Relaxed structures from a DFT study of randomly placed Ge atoms on Al sites in Al (Fm-3m); 12.0 per 100 lattice sites

They can include metastable forms, forms that only their symmetry keeps from distorting, and reference structures, such as a clean host or a free molecule. Many lattices were held, and may come from another functional. Learned potentials proposed many of the starting structures, and made any amorphous part.

A periodic cell (183 Al and 25 Ge atoms), relaxed in PBEsol with the lattice free:
208
Lattice="3.9274 -9.9841 10.0789 4.0964 -8.1274 -12.3037 14.0569 6.0516 -0.0643" pbc="T T T"
Al 18.103 -4.068 -10.371
Al 6.082 -8.104 -10.3
Ge 8.151 -6.148 -10.291
Al 12.095 -6.118 -10.318
Al 10.128 -4.074 -10.289
Al 14.092 -4.075 -10.302
Al 16.099 -2.064 -10.299
Ge 6.045 -10.126 -8.398
Al 10.069 -10.11 -8.302
Al 8.091 -8.127 -8.259
Al 12.086 -8.089 -8.294
Al 10.094 -6.091 -8.261
Al 14.123 -6.095 -8.287
Al 18.097 -6.088 -8.323
Al 16.105 -4.061 -8.302
Al 14.108 -2.042 -8.255
Al 16.115 -0.05 -8.287
Al 4.03 -8.106 -8.242
Al 6.082 -6.104 -8.228
Al 8.116 -4.072 -8.233
Ge 12.111 -4.11 -8.221
Al 10.07 -12.102 -6.273
Al 12.073 -10.091 -6.277
Al 10.07 -8.09 -6.254
Al 14.075 -8.082 -6.268
Al 18.084 -8.093 -6.303
Al 16.101 -6.068 -6.256
Al 18.085 -4.057 -6.265
Ge 6.054 -12.13 -6.201
Al 8.075 -10.11 -6.229
Ge 6.045 -8.133 -6.232
Al 4.029 -6.085 -6.198
Al 8.096 -6.069 -6.235
Al 12.076 -6.083 -6.233
Al 6.05 -4.062 -6.206
Al 10.059 -4.052 -6.185
Al 14.124 -4.051 -6.233
Al 8.064 -2.064 -6.176
Al 12.109 -2.045 -6.213
Al 16.102 -2.032 -6.24
Al 14.096 -0.033 -6.223
Ge 16.105 1.979 -6.216
Al 12.073 -12.082 -4.252
Al 16.073 -12.048 -4.267
Al 18.078 -10.061 -4.28
Al 16.069 -8.074 -4.263
Al 20.092 -8.051 -4.277
Al 10.064 -14.089 -4.227
Al 8.067 -12.1 -4.205
Al 6.034 -10.075 -4.167
Al 10.078 -10.077 -4.233
Al 14.059 -10.069 -4.25
Al 8.082 -8.068 -4.189
Al 12.06 -8.065 -4.216
Ge 6.043 -6.096 -4.219
Al 10.062 -6.067 -4.21
Al 14.066 -6.058 -4.236
Al 18.079 -6.044 -4.246
Al 8.031 -4.05 -4.169
Al 12.094 -4.041 -4.229
Al 16.075 -4.029 -4.226
Al 6.018 -2.034 -4.158
Al 10.058 -2.047 -4.16
Al 14.074 -2.028 -4.191
Al 8.033 0.007 -4.181
Al 12.127 -0.002 -4.183
Al 16.084 -0.03 -4.174
Al 14.086 2.016 -4.154
Al 4.001 -8.085 -4.127
Al 4.03 -4.051 -4.13
Ge 16.08 -14.122 -2.304
Al 18.045 -12.049 -2.266
Ge 20.072 -10.055 -2.251
Al 10.025 -16.088 -2.221
Al 8.022 -14.066 -2.199
Al 12.075 -14.072 -2.222
Al 6.003 -12.092 -2.17
Al 10.071 -12.07 -2.205
Al 14.045 -12.055 -2.242
Ge 8.053 -10.071 -2.154
Al 12.049 -10.056 -2.193
Al 16.062 -10.027 -2.232
Al 14.045 -8.059 -2.19
Al 10.055 -8.027 -2.155
Al 18.071 -8.042 -2.23
Al 12.076 -6.057 -2.177
Ge 16.064 -6.036 -2.209
Ge 10.099 -4.105 -2.196
Al 14.03 -4.014 -2.17
Al 18.077 -4.018 -2.194
Al 16.038 -2.034 -2.171
Ge 10.093 0.053 -2.206
Al 6.019 -8.047 -2.137
Al 4.009 -6.06 -2.106
Al 8.038 -6.055 -2.14
Ge 5.992 -4.054 -2.088
Al 2.026 -4.043 -2.082
Al 4.006 -2.024 -2.073
Ge 7.977 -1.957 -2.142
Al 12.053 -2.011 -2.144
Al 5.998 -0.02 -2.08
Al 14.064 -0.006 -2.147
Al 12.091 2.029 -2.128
Al 14.086 4.028 -2.118
Al 8.016 -16.101 -0.164
Ge 9.999 -14.043 -0.156
Al 12.058 -12.051 -0.17
Ge 16.002 -11.944 -0.206
Al 14.006 -10.012 -0.15
Al 18.054 -10.01 -0.196
Al 16.047 -8.037 -0.158
Al 20.065 -8.005 -0.186
Al 18.062 -6.002 -0.164
Al 8.009 -12.048 -0.13
Al 6.004 -10.041 -0.112
Al 10.052 -10.045 -0.126
Ge 3.974 -8.037 -0.06
Al 8.01 -8.019 -0.102
Al 12.024 -8.024 -0.123
Al 6.023 -6.018 -0.083
Al 10.028 -6.027 -0.097
Al 14.029 -6.027 -0.127
Al 8.059 -3.982 -0.103
Al 12.059 -4.02 -0.11
Al 16.032 -4.018 -0.135
Al 14.043 -2 -0.111
Al 8.043 0.004 -0.062
Al 12.079 0.044 -0.082
Al 16.039 0.015 -0.122
Al 6.025 1.979 -0.055
Al 10.046 1.984 -0.074
Al 14.072 2.028 -0.101
Ge 12.008 4.049 -0.063
Al 3.985 -4.027 -0.037
Al 1.997 -2.012 -0.022
Al 6.012 -2.008 -0.045
Ge 10.106 -1.98 0.041
Al 4.005 -0.023 -0.045
Al 18.032 -8.005 1.828
Al 7.994 -14.062 1.878
Al 5.988 -12.035 1.888
Al 10.02 -12.036 1.887
Al 14.021 -12.046 1.864
Al 8.005 -10.035 1.889
Al 12.02 -10.034 1.887
Al 16.044 -10.012 1.851
Al 6.003 -8.019 1.942
Al 10.002 -8.02 1.916
Al 14.033 -8.009 1.869
Al 8.001 -5.999 1.929
Al 12.022 -6.002 1.92
Al 16.037 -6.006 1.861
Al 14.034 -3.991 1.912
Al 18.043 -3.992 1.885
Al 16.03 -1.963 1.913
Al 14.037 0.041 1.933
Al 3.989 -6.003 1.974
Al 1.985 -4.025 1.974
Al 6 -4.012 1.95
Al 10.018 -4.012 1.958
Al 4.019 -1.999 1.963
Al 7.989 -1.991 1.975
Al 12.058 -1.977 1.977
Al 6.019 0.004 1.979
Al 10.019 0.041 1.978
Al 12.021 2.032 1.978
Al 7.982 -12.025 3.912
Al 5.983 -10.029 3.938
Al 9.986 -10.029 3.905
Ge 14.043 -10.023 3.913
Al 7.969 -8.025 3.933
Al 11.998 -7.989 3.916
Al 16.05 -7.982 3.885
Al 9.976 -5.999 3.95
Al 14.035 -5.996 3.901
Al 18.016 -5.974 3.882
Al 16.039 -3.966 3.882
Al 16.046 0.056 3.948
Al 3.986 -7.991 3.957
Al 5.994 -5.999 3.977
Al 3.994 -3.995 3.998
Al 7.984 -3.982 3.98
Al 12.007 -3.98 3.954
Al 10 -1.977 3.978
Al 14.046 -1.944 3.951
Al 12.011 0.032 3.988
Al 14.015 -7.96 5.913
Al 16.017 -5.981 5.943
Ge 18.01 -3.929 5.921
Al 5.961 -12.025 5.984
Al 7.932 -10.031 5.973
Al 5.988 -7.983 6.005
Ge 9.909 -8.025 5.984
Al 4.004 -5.998 6.029
Al 7.963 -5.968 6.015
Ge 11.994 -5.963 6.034
Al 9.976 -3.969 6.007
Ge 14.08 -3.91 5.953
Al 11.982 -1.959 6.009
Al 16.033 -1.893 5.981
Al 5.957 -9.992 8.032
Al 11.955 -8.008 7.993
Al 9.939 -5.97 8.041
Al 14.008 -5.971 7.981
Al 16.01 -3.931 7.991
Al 3.971 -7.96 8.056
Al 7.928 -7.981 8.061
Al 3.953 -9.978 10.059

A periodic cell (183 Al and 25 Ge atoms), relaxed in PBEsol with the lattice free:
208
Lattice="3.9877 -8.1105 -12.115 -12.1032 3.97 -8.0665 8.0983 12.1252 -3.97" pbc="T T T"
Al -2.052 3.959 -22.164
Al -0.014 5.977 -22.145
Al -6.076 -2.088 -20.17
Al -4.06 -0.103 -20.156
Al -2.077 1.937 -20.174
Al -0.033 3.985 -20.166
Al -4.059 3.948 -20.133
Al -2.04 5.958 -20.116
Al 1.989 5.963 -20.111
Al 0 8.006 -20.111
Al -8.095 -2.115 -18.155
Al -2.074 -0.106 -18.152
Ge -0.119 1.947 -18.204
Al -6.1 -4.133 -18.131
Al -4.075 -2.092 -18.136
Al -6.078 -0.098 -18.149
Al -4.053 1.931 -18.136
Al 4.021 1.959 -18.13
Al 1.941 3.923 -18.081
Al -2.063 3.968 -18.139
Al 6.044 3.985 -18.105
Al -4.05 5.989 -18.113
Al -0.016 5.987 -18.131
Ge 4.013 6.006 -18.121
Al -2.013 7.993 -18.118
Al 2.004 8.021 -18.107
Al 0.007 10.023 -18.1
Al -4.082 -4.097 -16.167
Al 0.004 -0.018 -16.183
Al -0.048 -4.106 -16.132
Al -6.083 -2.089 -16.137
Al -2.053 -2.081 -16.139
Al 1.984 -2.081 -16.138
Al -8.083 -0.081 -16.146
Al -4.057 -0.074 -16.123
Al 4.036 -0.047 -16.112
Al -6.043 1.921 -16.129
Al -2.063 1.952 -16.111
Al 6.042 1.977 -16.114
Al -4.051 3.972 -16.112
Al 4.052 4.01 -16.097
Al 8.047 4.011 -16.086
Al -6.05 6.002 -16.104
Al -2.061 6.027 -16.092
Al 2.006 6.013 -16.101
Al 6.059 6.028 -16.072
Al -4.043 8.031 -16.104
Al -0.007 7.999 -16.099
Al 4.037 8.047 -16.075
Al -1.993 10.008 -16.102
Al 2.016 10.049 -16.087
Ge 2.098 1.975 -16.017
Ge -0.103 4.069 -16.047
Al -0.056 -6.099 -14.129
Al -2.062 -4.1 -14.111
Al 1.975 -4.114 -14.104
Al -4.053 -2.094 -14.122
Ge -0.032 -2.09 -14.115
Ge 3.991 -2.075 -14.087
Al 8.022 -2.046 -14.106
Al -10.053 -0.079 -14.13
Al -6.068 -0.081 -14.117
Al -2.026 -0.055 -14.139
Al 1.995 -0.079 -14.098
Al 6.025 -0.035 -14.082
Al -8.071 1.93 -14.106
Al -4.056 1.945 -14.104
Al -0.036 1.956 -14.121
Al 4.082 1.979 -14.076
Al 8.037 1.959 -14.084
Al -6.047 3.971 -14.095
Al -2.08 3.994 -14.074
Al 2.019 4.04 -14.094
Al 6.052 3.983 -14.092
Al -4.057 6.009 -14.096
Al -0.02 6.023 -14.053
Al 4.022 6.016 -14.103
Al 8.044 6.054 -14.05
Al -6.046 8.024 -14.086
Al -2.02 8.03 -14.072
Al 6.043 8.07 -14.072
Al -4.021 10.025 -14.064
Al -0.025 10.051 -14.069
Al -1.996 12.052 -14.065
Ge 10.04 3.993 -14.035
Ge 1.997 8.034 -14.029
Ge 2.075 1.976 -12.169
Al 1.978 -6.101 -12.1
Al -0.022 -4.094 -12.081
Al 4.004 -4.094 -12.084
Al -2.051 -2.061 -12.099
Al 1.993 -2.052 -12.066
Al 6.042 -2.062 -12.073
Al -8.089 -0.073 -12.105
Al -4.057 -0.081 -12.125
Al -0.022 -0.033 -12.101
Al 4.054 -0.046 -12.054
Al -6.071 1.945 -12.106
Al -2.054 1.95 -12.134
Al -10.074 1.965 -12.097
Al 6.046 2.005 -12.057
Al -8.052 3.96 -12.098
Al -4.062 3.988 -12.089
Al -0.021 3.973 -12.122
Al 4.022 4.011 -12.072
Al 8.062 4.006 -12.054
Al -6.052 6.003 -12.082
Al -2.062 6.004 -12.096
Ge 5.998 5.983 -12.083
Al -4.036 8.036 -12.073
Al 4.081 8.056 -12.054
Al 2.018 10.087 -12.056
Al 2.02 5.998 -12.046
Al 10.103 6.048 -12.044
Al -0.026 8.036 -12.034
Ge 8.126 8.146 -12.024
Al -6.044 10.02 -12.035
Al -2.012 10.05 -12.049
Al -3.998 12.07 -12.029
Al 0.006 12.077 -12.042
Al -1.99 14.048 -12.047
Al 2.003 -4.076 -10.084
Al -4.055 -2.052 -10.097
Al 4.016 -2.06 -10.097
Al -0.022 -2.023 -10.111
Al -6.087 -0.08 -10.1
Al -2.057 -0.08 -10.089
Al 1.996 -0.017 -10.086
Al 6.055 -0.017 -10.064
Al -8.075 1.932 -10.09
Ge -4.073 1.95 -10.076
Ge -0.102 1.972 -10.109
Al 4.019 2.013 -10.059
Al -10.072 3.938 -10.09
Al -6.064 3.983 -10.078
Al -2.055 3.992 -10.088
Al 1.982 3.993 -10.051
Al -8.054 6.006 -10.069
Al -4.041 5.996 -10.069
Ge -0.074 5.985 -10.097
Al 8.062 6.02 -10.077
Al 4.038 10.109 -10.051
Al 6.032 4.011 -10.025
Al 4.017 6.016 -10.026
Al -6.04 8.016 -10.044
Al -2.042 8.047 -10.047
Ge 2.092 8.111 -10.048
Al 6.048 8.063 -10.024
Al -4.029 10.052 -10.037
Al -0.008 10.074 -10.025
Al -2.004 12.067 -10.021
Al 2.007 12.074 -10.025
Al 0.017 14.077 -10
Al -2.035 -2.045 -8.061
Al 2.021 -2.028 -8.076
Al -4.056 -0.062 -8.08
Al 0.001 -0.042 -8.059
Al -6.082 1.954 -8.064
Al -2.006 2.002 -8.073
Ge -12.008 3.976 -8.124
Al -4.037 4.01 -8.057
Al -2.039 5.991 -8.056
Al 0.061 8.028 -8.082
Ge 8.163 8.024 -8.08
Ge 6.021 10.167 -8.078
Ge 4.065 -0.03 -8.041
Al 2.013 1.988 -8.044
Ge -8.08 3.99 -8.048
Al 4.026 4.01 -8.033
Al -6.04 6.009 -8.05
Al 2.048 6.034 -8.03
Al 6.052 6.045 -8.045
Al -4.042 8.008 -8.05
Al 4.066 8.065 -7.998
Al -1.999 10.049 -8.025
Al 2.046 10.099 -7.993
Al 0.005 12.061 -7.998
Al 4.047 12.117 -7.982
Al 2.035 14.111 -8.008
Ge 0.049 4.01 -7.909
Al -2.016 -0.004 -6.08
Ge -4.064 1.961 -6.052
Ge -1.934 7.959 -6.111
Al 0.014 -2.002 -6.048
Al 2.008 -0.021 -6.041
Al -0.023 1.97 -6.03
Al 4.061 2.02 -6.028
Al -6.059 4.007 -6.03
Al -2.033 4.017 -6.003
Al 2.063 4.014 -5.987
Al -4.04 5.999 -6.028
Al 0.043 6.033 -6
Al 4.022 6.015 -6.016
Al 2.039 8.058 -6.02
Al 8.053 10.048 -6.039
Al 4.049 10.109 -5.983
Al 6.075 12.126 -5.96
Ge 6.018 8.02 -5.919
Al -0.009 -0.022 -4.007
Al -2.007 1.996 -4.013
Ge 2.02 1.988 -4.02
Al -0.012 4.023 -4.02
Al 4.071 4.045 -3.986
Al 2.036 6.03 -4.009
Al 4.026 8.068 -3.98
Al 6.079 10.108 -3.975
Al -0.003 2.037 -2.011
Al 2.044 4.032 -1.997

A periodic cell (183 Al and 25 Ge atoms), relaxed in PBEsol with the lattice free:
208
Lattice="0.0038 8.0616 12.0461 -0.0233 -12.0821 8.0238 16.2656 0.0238 -0.0109" pbc="T T T"
Al 4.084 0.003 0.012
Al -0.005 -1.974 1.983
Al 4.08 -2.014 2.002
Ge 8.108 -1.952 1.996
Ge 12.208 -1.917 2.006
Al 2.04 -0.001 2
Al 6.096 0.018 2.004
Al 14.24 0.045 2.004
Al 10.169 0.055 1.999
Ge 0.051 -3.996 3.912
Al 10.151 -6.059 4.039
Al 6.102 -6.01 4.019
Al 4.055 -4.036 3.999
Al 8.116 -4.016 4.014
Al 12.196 -4.01 3.987
Al 2.047 -2.01 3.987
Al 6.071 -2 4.022
Al 10.167 -1.999 3.999
Al 14.245 -1.994 4.012
Al -0.003 0.005 4.007
Al 4.073 0.004 4.014
Al 8.132 0.043 4.011
Al 12.196 0.044 4.033
Al 2.037 2.001 4.037
Al 6.104 2.012 4.027
Al 10.164 2.037 4.02
Al 14.225 2.039 4.009
Al 2.02 -8.063 6.019
Al 10.138 -8.053 6.028
Al 14.191 -8.058 6.002
Al 6.103 -8.049 6.041
Ge 0.017 -5.956 6.043
Al 4.044 -6.014 6.041
Al 8.119 -6.037 6.01
Al 12.17 -6.031 6.032
Al 2.063 -4.005 6.033
Al 6.067 -4.016 5.995
Al 10.183 -4 5.96
Al 14.222 -4.008 5.984
Al 4.056 -2 6.025
Al 8.122 -1.965 5.965
Al 12.203 -2 5.981
Al 2.049 -0.004 5.995
Al 6.097 0.023 6.015
Al 10.154 0.019 5.997
Al 14.214 0.044 6.015
Al 4.079 2.024 6.005
Al 8.136 2.027 6.026
Al 16.238 2.033 5.993
Al 12.197 2.065 6.015
Ge 0.007 -1.946 6.094
Ge 8.131 -3.951 7.913
Al 16.228 -12.038 8.01
Al 2.022 -10.076 8.021
Al 6.084 -10.088 8.001
Al 10.142 -10.054 8.011
Al 14.176 -10.072 8.01
Al 4.056 -8.058 7.978
Al 12.178 -8.055 8.01
Ge 16.201 -8.065 7.982
Al 8.123 -8.035 8.03
Al 2.042 -6.043 8.046
Al 6.086 -6.036 8.025
Al 10.148 -6.016 8
Al 14.197 -6.016 8.007
Al 4.076 -4.021 8.02
Al 12.168 -3.993 7.986
Al 6.091 -1.978 8.008
Al 10.154 -1.995 8.006
Al 14.199 -2.009 8.032
Al 4.078 0.021 8.012
Al 8.134 0.01 8.013
Ge 12.165 0.027 7.998
Al 16.238 0.059 8.047
Ge 2.025 1.981 7.961
Al 6.111 2.018 8.023
Al 10.147 2.053 8.028
Al 14.225 2.067 8.012
Al -0.001 4.025 8.032
Al 8.13 4.048 8.037
Ge 4.148 4.083 8.025
Al 12.19 4.054 8.035
Al -0.005 -4.008 8.063
Al 2.049 -1.992 8.053
Al -0.019 -10.07 10.037
Al 4.058 -10.104 10.036
Al 8.116 -10.067 10.027
Al 12.168 -10.056 10.03
Ge 2.103 -8.087 10.038
Ge 6.023 -8.11 10.01
Al 10.155 -8.078 10.031
Al 14.205 -8.045 10.034
Al 4.085 -6.006 10.048
Ge 12.147 -6.038 10.026
Al 16.238 -6.03 10.013
Al 2.024 -4.049 10.029
Al 6.131 -4.037 10.025
Al 10.139 -3.998 10.031
Al 14.211 -4.026 10.004
Al 0 -1.993 10.022
Ge 4.072 -1.995 10.044
Al 8.108 -1.997 10.026
Al 12.171 -2.02 10.007
Al 2.026 0.011 10.048
Al 6.107 0.022 10.036
Al 10.141 0.008 10.018
Al 14.197 0.014 10.016
Al 4.064 2.013 10.028
Al 8.123 2.023 10.021
Al 12.201 2.05 10.031
Al 2.048 4.043 10.019
Al 6.126 4.04 10.043
Al 14.206 4.067 10.043
Al 16.259 6.044 10.027
Al 4.085 6.061 10.04
Ge 8.185 -6.041 10.086
Ge 16.204 2.067 10.111
Al 10.156 4.037 10.05
Al 8.14 6.055 10.055
Al 12.186 6.052 10.061
Al -0.013 -8.056 12.042
Al 8.115 -8.049 12.04
Al 12.184 -8.038 12.04
Al 14.226 -6.01 12.046
Al 4.088 -3.997 12.049
Al 12.17 -4.034 12.049
Al 16.223 -3.988 12.032
Al 2.003 -2.042 12.03
Ge 14.191 -2.014 12.025
Al 4.076 0.013 12.04
Al 8.11 0.028 12.036
Al 12.176 0.045 12.015
Al 16.244 0.011 12.031
Al 2.037 2.037 12.022
Al 6.094 2.03 12.029
Al 10.144 1.996 11.996
Al 4.085 4.044 12.014
Al 8.121 4.033 12.034
Al 12.193 4.046 12.037
Al 2.046 6.042 12.042
Al 6.098 6.06 12.026
Al 10.158 6.052 12.049
Al 14.235 6.078 12.025
Al 4.046 -8.041 12.083
Ge 1.987 -5.959 12.123
Al 6.084 -6.023 12.058
Al 10.161 -6.017 12.085
Al 8.127 -4.005 12.061
Al 6.12 -2.004 12.053
Ge 10.163 -1.981 12.067
Al 14.204 2.034 12.055
Al 0.003 4.064 12.072
Al 2.01 -8.045 14.044
Al 6.116 -8.038 14.024
Al 10.132 -8.029 14.042
Al 14.214 -8.027 14.031
Al 8.116 -6.023 14.042
Al 12.186 -6.038 14.043
Al 6.095 -4.015 14.047
Al 4.073 -2.007 14.034
Ge 2.012 0.005 13.987
Al 6.096 0.019 14.043
Al 14.222 -0.005 14.015
Al 4.086 2.033 14.033
Al 12.162 2.008 14.022
Al 16.24 2.049 14.028
Ge 10.162 3.95 14.044
Al 2.078 4.024 14
Al 6.095 4.04 14.042
Al 14.205 4.057 14.022
Al 4.075 -6.003 14.053
Al 16.217 -6.019 14.064
Al 2.014 -3.987 14.084
Al 10.14 -4.022 14.066
Al 14.215 -4.014 14.057
Al 8.107 -1.994 14.053
Al 12.17 -1.99 14.054
Al 16.249 -2.001 14.062
Al 10.128 0.036 14.058
Al 8.11 2.027 14.05
Al 2.009 -6.035 16.029
Al 4.074 -4.01 16.045
Al 16.228 -4.01 16.039
Al 14.219 -1.975 16.037
Al 12.139 -0.024 16.043
Al 2.056 2 16.034
Ge 14.109 1.959 16.017
Al 6.113 -6.006 16.055
Al 10.127 -6.044 16.065
Al 14.22 -6.043 16.058
Al 8.127 -4.017 16.06
Ge 12.186 -4.03 16.073
Al 2.024 -1.981 16.056
Al 6.112 -2.021 16.058
Al 10.12 -1.993 16.052
Ge 4.127 0.016 16.105
Al 8.108 0.019 16.057
Al 16.249 0.049 16.059
Ge 2.009 -4.029 18.041
Al 16.235 -1.982 18.026
Al 6.082 -4.022 18.062
Al 10.126 -4.017 18.078
Al 14.232 -4.004 18.055
Al 4.062 -2.022 18.073
Al 8.112 -1.992 18.066
Al 12.177 -1.99 18.057
Al 8.116 -3.987 20.048
Al 12.169 -3.982 20.039
